According to binary-encounter-Bethe (BEB) theory on G0W0 levels//ωB97X-D3(BJ), gaseous GaH2(NEtMe) (name: (ethylmethylamido)dihydridogallium) (remark: not checked against measurements) has an ionization rate constant Kiz for Maxwellian electrons at Te = 2 eV of 4.4e-16 m³/s, an ionization rate constant Kiz for Maxwellian electrons at Te = 3 eV of 3.3e-15 m³/s, an ionization rate constant Kiz for Maxwellian electrons at Te = 5 eV of 2.1e-14 m³/s and an ionization rate constant Kiz for Maxwellian electrons at Te = 10 eV of 1.1e-13 m³/s.
According to binary-encounter-Bethe (BEB) theory on G0W0 levels//ωB97X-D3(BJ), gaseous AlH2(CF3) (name: dihydrido(trifluoromethyl)aluminium) (remark: not checked against measurements) has an ionization rate constant Kiz for Maxwellian electrons at Te = 2 eV of 7.7e-17 m³/s, an ionization rate constant Kiz for Maxwellian electrons at Te = 3 eV of 8.7e-16 m³/s, an ionization rate constant Kiz for Maxwellian electrons at Te = 5 eV of 7.3e-15 m³/s and an ionization rate constant Kiz for Maxwellian electrons at Te = 10 eV of 4.7e-14 m³/s.
According to binary-encounter-Bethe (BEB) theory on G0W0 levels//ωB97X-D3(BJ), gaseous SnCl4(SMe2) (name: tetrachloro(dimethyl sulfide)tin) (remark: not checked against measurements) has an ionization rate constant Kiz for Maxwellian electrons at Te = 2 eV of 5.5e-16 m³/s, an ionization rate constant Kiz for Maxwellian electrons at Te = 3 eV of 5.2e-15 m³/s, an ionization rate constant Kiz for Maxwellian electrons at Te = 5 eV of 3.7e-14 m³/s and an ionization rate constant Kiz for Maxwellian electrons at Te = 10 eV of 1.9e-13 m³/s.
According to binary-encounter-Bethe (BEB) theory on G0W0 levels//ωB97X-D3(BJ), gaseous AlMe2(OiPr) (name: isopropoxodimethylaluminium (DMAI)) (remark: not checked against measurements) has an ionization rate constant Kiz for Maxwellian electrons at Te = 2 eV of 3.7e-16 m³/s, an ionization rate constant Kiz for Maxwellian electrons at Te = 3 eV of 3.5e-15 m³/s, an ionization rate constant Kiz for Maxwellian electrons at Te = 5 eV of 2.5e-14 m³/s and an ionization rate constant Kiz for Maxwellian electrons at Te = 10 eV of 1.4e-13 m³/s.
According to binary-encounter-Bethe (BEB) theory on G0W0 levels//ωB97X-D3(BJ), gaseous SiOF2 (name: difluorooxosilicon) (remark: not checked against measurements) has an ionization rate constant Kiz for Maxwellian electrons at Te = 2 eV of 4.1e-17 m³/s, an ionization rate constant Kiz for Maxwellian electrons at Te = 3 eV of 5e-16 m³/s, an ionization rate constant Kiz for Maxwellian electrons at Te = 5 eV of 4.4e-15 m³/s and an ionization rate constant Kiz for Maxwellian electrons at Te = 10 eV of 3e-14 m³/s.
According to binary-encounter-Bethe (BEB) theory on G0W0 levels//ωB97X-D3(BJ), gaseous TeCl3 (name: tellurium trichloride) (remark: not checked against measurements) has an ionization rate constant Kiz for Maxwellian electrons at Te = 2 eV of 4.1e-16 m³/s, an ionization rate constant Kiz for Maxwellian electrons at Te = 3 eV of 3.5e-15 m³/s, an ionization rate constant Kiz for Maxwellian electrons at Te = 5 eV of 2.3e-14 m³/s and an ionization rate constant Kiz for Maxwellian electrons at Te = 10 eV of 1.2e-13 m³/s.
At the binary-encounter-Bethe (BEB) theory on G0W0 levels//ωB97X-D3(BJ) level, gaseous Ga(GeH3)Cl2 (name: dichloro(germyl)gallium) (remark: not checked against measurements) shows an ionization rate constant Kiz for Maxwellian electrons at Te = 2 eV of 3.1e-16 m³/s, an ionization rate constant Kiz for Maxwellian electrons at Te = 3 eV of 2.9e-15 m³/s, an ionization rate constant Kiz for Maxwellian electrons at Te = 5 eV of 2e-14 m³/s and an ionization rate constant Kiz for Maxwellian electrons at Te = 10 eV of 1.1e-13 m³/s.
At the binary-encounter-Bethe (BEB) theory on G0W0 levels//ωB97X-D3(BJ) level, gaseous BMe3(NHMe2) (name: (dimethylamine)trimethylboron) (remark: not checked against measurements) shows an ionization rate constant Kiz for Maxwellian electrons at Te = 2 eV of 4.7e-16 m³/s, an ionization rate constant Kiz for Maxwellian electrons at Te = 3 eV of 4e-15 m³/s, an ionization rate constant Kiz for Maxwellian electrons at Te = 5 eV of 2.8e-14 m³/s and an ionization rate constant Kiz for Maxwellian electrons at Te = 10 eV of 1.5e-13 m³/s.
At the binary-encounter-Bethe (BEB) theory on G0W0 levels//ωB97X-D3(BJ) level, gaseous CuF(hfac) (name: fluoro(hexafluoroacetylacetonato)copper) (remark: not checked against measurements) shows an ionization rate constant Kiz for Maxwellian electrons at Te = 2 eV of 1.2e-16 m³/s, an ionization rate constant Kiz for Maxwellian electrons at Te = 3 eV of 1.4e-15 m³/s, an ionization rate constant Kiz for Maxwellian electrons at Te = 5 eV of 1.3e-14 m³/s and an ionization rate constant Kiz for Maxwellian electrons at Te = 10 eV of 9.1e-14 m³/s.
According to binary-encounter-Bethe (BEB) theory on G0W0 levels//ωB97X-D3(BJ), gaseous Ga(NCO) (name: (isocyanato)gallium) (remark: not checked against measurements) has an ionization rate constant Kiz for Maxwellian electrons at Te = 2 eV of 2.1e-16 m³/s, an ionization rate constant Kiz for Maxwellian electrons at Te = 3 eV of 1.7e-15 m³/s, an ionization rate constant Kiz for Maxwellian electrons at Te = 5 eV of 1.1e-14 m³/s and an ionization rate constant Kiz for Maxwellian electrons at Te = 10 eV of 5.4e-14 m³/s.
At the binary-encounter-Bethe (BEB) theory on G0W0 levels//ωB97X-D3(BJ) level, gaseous CBr2I (name: dibromoiodomethyl radical) (remark: not checked against measurements) shows an ionization rate constant Kiz for Maxwellian electrons at Te = 2 eV of 7.2e-16 m³/s, an ionization rate constant Kiz for Maxwellian electrons at Te = 3 eV of 5.2e-15 m³/s, an ionization rate constant Kiz for Maxwellian electrons at Te = 5 eV of 3e-14 m³/s and an ionization rate constant Kiz for Maxwellian electrons at Te = 10 eV of 1.3e-13 m³/s.
At the binary-encounter-Bethe (BEB) theory on G0W0 levels//ωB97X-D3(BJ) level, gaseous ReOBr (name: bromooxorhenium) (remark: not checked against measurements) shows an ionization rate constant Kiz for Maxwellian electrons at Te = 2 eV of 5.1e-16 m³/s, an ionization rate constant Kiz for Maxwellian electrons at Te = 3 eV of 3.5e-15 m³/s, an ionization rate constant Kiz for Maxwellian electrons at Te = 5 eV of 2e-14 m³/s and an ionization rate constant Kiz for Maxwellian electrons at Te = 10 eV of 9e-14 m³/s.
According to binary-encounter-Bethe (BEB) theory on G0W0 levels//ωB97X-D3(BJ), gaseous Nb(NtBu)(OH) (name: (tert-butylimido)(hydroxo)niobium) (remark: not checked against measurements; a ground state's spin is unsure) has an ionization rate constant Kiz for Maxwellian electrons at Te = 2 eV of 1.5e-15 m³/s, an ionization rate constant Kiz for Maxwellian electrons at Te = 3 eV of 8.3e-15 m³/s, an ionization rate constant Kiz for Maxwellian electrons at Te = 5 eV of 4.1e-14 m³/s and an ionization rate constant Kiz for Maxwellian electrons at Te = 10 eV of 1.8e-13 m³/s.
At the binary-encounter-Bethe (BEB) theory on G0W0 levels//ωB97X-D3(BJ) level, gaseous Ti(OMe)4(AsH3) (name: (arsine)tetramethoxotitanium) (remark: not checked against measurements) shows an ionization rate constant Kiz for Maxwellian electrons at Te = 2 eV of 6.9e-16 m³/s, an ionization rate constant Kiz for Maxwellian electrons at Te = 3 eV of 5.8e-15 m³/s, an ionization rate constant Kiz for Maxwellian electrons at Te = 5 eV of 3.8e-14 m³/s and an ionization rate constant Kiz for Maxwellian electrons at Te = 10 eV of 2e-13 m³/s.
According to binary-encounter-Bethe (BEB) theory on G0W0 levels//ωB97X-D3(BJ), gaseous Rh(CO)(PMe3) (name: carbonyl(trimethylphosphine)rhodium) (remark: not checked against measurements) has an ionization rate constant Kiz for Maxwellian electrons at Te = 2 eV of 1.8e-15 m³/s, an ionization rate constant Kiz for Maxwellian electrons at Te = 3 eV of 9.7e-15 m³/s, an ionization rate constant Kiz for Maxwellian electrons at Te = 5 eV of 4.6e-14 m³/s and an ionization rate constant Kiz for Maxwellian electrons at Te = 10 eV of 2e-13 m³/s.
At the binary-encounter-Bethe (BEB) theory on G0W0 levels//ωB97X-D3(BJ) level, gaseous [GaF3]2 (name: gallium trifluoride dimer) (remark: not checked against measurements) shows an ionization rate constant Kiz for Maxwellian electrons at Te = 2 eV of 2.2e-17 m³/s, an ionization rate constant Kiz for Maxwellian electrons at Te = 3 eV of 4.3e-16 m³/s, an ionization rate constant Kiz for Maxwellian electrons at Te = 5 eV of 5.3e-15 m³/s and an ionization rate constant Kiz for Maxwellian electrons at Te = 10 eV of 4.5e-14 m³/s.
At the binary-encounter-Bethe (BEB) theory on G0W0 levels//ωB97X-D3(BJ) level, gaseous CH2(SiH3)2 (name: 1,3-disilapropane) (remark: not checked against measurements) shows an ionization rate constant Kiz for Maxwellian electrons at Te = 2 eV of 2.1e-16 m³/s, an ionization rate constant Kiz for Maxwellian electrons at Te = 3 eV of 2.2e-15 m³/s, an ionization rate constant Kiz for Maxwellian electrons at Te = 5 eV of 1.6e-14 m³/s and an ionization rate constant Kiz for Maxwellian electrons at Te = 10 eV of 8.8e-14 m³/s.
At the binary-encounter-Bethe (BEB) theory on G0W0 levels//ωB97X-D3(BJ) level, gaseous Ge(dmamp) (name: (1-dimethylamino-2-methyl-2-propoxo)germanium) (remark: not checked against measurements) shows an ionization rate constant Kiz for Maxwellian electrons at Te = 2 eV of 2.5e-15 m³/s, an ionization rate constant Kiz for Maxwellian electrons at Te = 3 eV of 1.1e-14 m³/s, an ionization rate constant Kiz for Maxwellian electrons at Te = 5 eV of 4.7e-14 m³/s and an ionization rate constant Kiz for Maxwellian electrons at Te = 10 eV of 2e-13 m³/s.
At the binary-encounter-Bethe (BEB) theory on Hartree-Fock orbitals with an ωB97M-V threshold level, gaseous CoCp(CNMe) (name: (cyclopentadienyl)(methyl isocyanide)cobalt) (remark: not checked against measurements) shows an ionization rate constant Kiz for Maxwellian electrons at Te = 2 eV of 1.4e-15 m³/s.
According to binary-encounter-Bethe (BEB) theory on G0W0 levels//ωB97X-D3(BJ), gaseous SiEt(NMe2) (name: (dimethylamido)(ethyl)silicon) (remark: not checked against measurements) has an ionization rate constant Kiz for Maxwellian electrons at Te = 2 eV of 8.6e-16 m³/s, an ionization rate constant Kiz for Maxwellian electrons at Te = 3 eV of 5.5e-15 m³/s, an ionization rate constant Kiz for Maxwellian electrons at Te = 5 eV of 3e-14 m³/s and an ionization rate constant Kiz for Maxwellian electrons at Te = 10 eV of 1.4e-13 m³/s.
According to binary-encounter-Bethe (BEB) theory on G0W0 levels//ωB97X-D3(BJ), gaseous Mo(CO)2(PH3) (name: dicarbonyl(phosphine)molybdenum) (remark: not checked against measurements) has an ionization rate constant Kiz for Maxwellian electrons at Te = 2 eV of 1.8e-15 m³/s, an ionization rate constant Kiz for Maxwellian electrons at Te = 3 eV of 8.8e-15 m³/s, an ionization rate constant Kiz for Maxwellian electrons at Te = 5 eV of 3.9e-14 m³/s and an ionization rate constant Kiz for Maxwellian electrons at Te = 10 eV of 1.6e-13 m³/s.
At the binary-encounter-Bethe (BEB) theory on G0W0 levels//ωB97X-D3(BJ) level, gaseous HfF2(OH) (name: difluoro(hydroxo)hafnium) (remark: not checked against measurements) shows an ionization rate constant Kiz for Maxwellian electrons at Te = 2 eV of 4e-16 m³/s, an ionization rate constant Kiz for Maxwellian electrons at Te = 3 eV of 2.3e-15 m³/s, an ionization rate constant Kiz for Maxwellian electrons at Te = 5 eV of 1.2e-14 m³/s and an ionization rate constant Kiz for Maxwellian electrons at Te = 10 eV of 5.6e-14 m³/s.
At the binary-encounter-Bethe (BEB) theory on G0W0 levels//ωB97X-D3(BJ) level, gaseous Al(iBu)3 (name: triisobutylaluminium (TIBA)) (remark: not checked against measurements) shows an ionization rate constant Kiz for Maxwellian electrons at Te = 2 eV of 9.1e-16 m³/s, an ionization rate constant Kiz for Maxwellian electrons at Te = 3 eV of 7.8e-15 m³/s, an ionization rate constant Kiz for Maxwellian electrons at Te = 5 eV of 5.3e-14 m³/s and an ionization rate constant Kiz for Maxwellian electrons at Te = 10 eV of 2.8e-13 m³/s.
According to binary-encounter-Bethe (BEB) theory on G0W0 levels//ωB97X-D3(BJ), gaseous Mo(cod)(CO) (name: carbonyl(1,5-cyclooctadiene)molybdenum) (remark: not checked against measurements) has an ionization rate constant Kiz for Maxwellian electrons at Te = 2 eV of 2.8e-15 m³/s, an ionization rate constant Kiz for Maxwellian electrons at Te = 3 eV of 1.4e-14 m³/s, an ionization rate constant Kiz for Maxwellian electrons at Te = 5 eV of 6.4e-14 m³/s and an ionization rate constant Kiz for Maxwellian electrons at Te = 10 eV of 2.7e-13 m³/s.
At the binary-encounter-Bethe (BEB) theory on G0W0 levels//ωB97X-D3(BJ) level, gaseous NFBr2 (name: dibromofluoroamine) (remark: not checked against measurements) shows an ionization rate constant Kiz for Maxwellian electrons at Te = 2 eV of 2.4e-16 m³/s, an ionization rate constant Kiz for Maxwellian electrons at Te = 3 eV of 2.1e-15 m³/s, an ionization rate constant Kiz for Maxwellian electrons at Te = 5 eV of 1.4e-14 m³/s and an ionization rate constant Kiz for Maxwellian electrons at Te = 10 eV of 7.5e-14 m³/s.
According to binary-encounter-Bethe (BEB) theory on G0W0 levels//ωB97X-D3(BJ), gaseous PHMe2 (name: dimethylphosphine) (remark: not checked against measurements) has an ionization rate constant Kiz for Maxwellian electrons at Te = 2 eV of 3.5e-16 m³/s, an ionization rate constant Kiz for Maxwellian electrons at Te = 3 eV of 2.6e-15 m³/s, an ionization rate constant Kiz for Maxwellian electrons at Te = 5 eV of 1.6e-14 m³/s and an ionization rate constant Kiz for Maxwellian electrons at Te = 10 eV of 8e-14 m³/s.
According to binary-encounter-Bethe (BEB) theory on G0W0 levels//ωB97X-D3(BJ), gaseous SiEt(OMe)2 (name: ethyldimethoxosilicon) (remark: not checked against measurements) has an ionization rate constant Kiz for Maxwellian electrons at Te = 2 eV of 5.5e-16 m³/s, an ionization rate constant Kiz for Maxwellian electrons at Te = 3 eV of 3.9e-15 m³/s, an ionization rate constant Kiz for Maxwellian electrons at Te = 5 eV of 2.4e-14 m³/s and an ionization rate constant Kiz for Maxwellian electrons at Te = 10 eV of 1.3e-13 m³/s.
According to binary-encounter-Bethe (BEB) theory on G0W0 levels//ωB97X-D3(BJ), gaseous TiCl4(OH2) (name: aquatetrachlorotitanium) (remark: not checked against measurements) has an ionization rate constant Kiz for Maxwellian electrons at Te = 2 eV of 3.4e-16 m³/s, an ionization rate constant Kiz for Maxwellian electrons at Te = 3 eV of 3.4e-15 m³/s, an ionization rate constant Kiz for Maxwellian electrons at Te = 5 eV of 2.5e-14 m³/s and an ionization rate constant Kiz for Maxwellian electrons at Te = 10 eV of 1.4e-13 m³/s.
According to binary-encounter-Bethe (BEB) theory on Hartree-Fock orbitals with an ωB97M-V threshold, gaseous W(NH2)3 (name: triamidotungsten) (remark: not checked against measurements) has an ionization rate constant Kiz for Maxwellian electrons at Te = 2 eV of 9.1e-16 m³/s and an ionization rate constant Kiz for Maxwellian electrons at Te = 3 eV of 5.2e-15 m³/s.
According to binary-encounter-Bethe (BEB) theory on G0W0 levels//ωB97X-D3(BJ), gaseous AcOH (name: acetic acid) (remark: not checked against measurements) has an ionization rate constant Kiz for Maxwellian electrons at Te = 2 eV of 7.4e-17 m³/s, an ionization rate constant Kiz for Maxwellian electrons at Te = 3 eV of 8.2e-16 m³/s, an ionization rate constant Kiz for Maxwellian electrons at Te = 5 eV of 6.9e-15 m³/s and an ionization rate constant Kiz for Maxwellian electrons at Te = 10 eV of 4.4e-14 m³/s.
At the binary-encounter-Bethe (BEB) theory on G0W0 levels//ωB97X-D3(BJ) level, gaseous NbCl4 (name: niobium tetrachloride) (remark: not checked against measurements) shows an ionization rate constant Kiz for Maxwellian electrons at Te = 2 eV of 4e-16 m³/s, an ionization rate constant Kiz for Maxwellian electrons at Te = 3 eV of 3.5e-15 m³/s, an ionization rate constant Kiz for Maxwellian electrons at Te = 5 eV of 2.4e-14 m³/s and an ionization rate constant Kiz for Maxwellian electrons at Te = 10 eV of 1.3e-13 m³/s.
At the binary-encounter-Bethe (BEB) theory on G0W0 levels//ωB97X-D3(BJ) level, gaseous AsMe2(iPr) (name: isopropyldimethylarsine) (remark: not checked against measurements) shows an ionization rate constant Kiz for Maxwellian electrons at Te = 2 eV of 6.7e-16 m³/s, an ionization rate constant Kiz for Maxwellian electrons at Te = 3 eV of 4.9e-15 m³/s, an ionization rate constant Kiz for Maxwellian electrons at Te = 5 eV of 3e-14 m³/s and an ionization rate constant Kiz for Maxwellian electrons at Te = 10 eV of 1.5e-13 m³/s.